Calculated properties

The etch step (*CH2)SiF3 + HF(g) + NH3(g) → *CH3 + NH3(g) + SiF4(g) (HF breaking the last Si-C back bond, with NH3 as the proton's relay) on (101)-oriented α-cristobalite SiO2 with 4.9 single surface silanol groups per square nanometer (in-plane cell area of 1.63 nm²) was studied in HSE06-D3(BJ)//r2SCAN+rVV10 with a ωB97M-V cluster correction (remark: not checked against measurements; a proton is already shared or passed in the adsorbed state), where its total binding energy of the two coadsorbed reactants relative to the free molecules and surface (negative if bound) equals -1.49 eV.